{"compound": "MnCu₂SiSe₄", "space_group": "I-42m", "method": "TASK", "calculated band gap [eV]": 1.58}
{"compound": "SnCuNi₂", "space_group": "I4/mmm", "system": "under biaxial strain of +2% in the (001) plane", "method": "DFT-HSE06", "remark": "doubtful: it relaxed to a cell whose proportions differ from the given one's by over 8%", "lowest zone-center optical phonon frequency (negative if imaginary) [cm-1]": 157.2}
{"compound": "Tl₂PdBr₆", "space_group": "Fm-3m", "method": "DFT-HSE06", "calculated band gap [eV]": 1.48}
{"compound": "rock-salt ZnO", "space_group": "Fm-3m", "system": "-0.75% biaxial strain in the (110) plane", "method": "WC", "calculated minimum direct energy gap [eV]": 2.214, "measured": "unstrained ZnO (P63mc): band gap = 3.2 eV (300 K)"}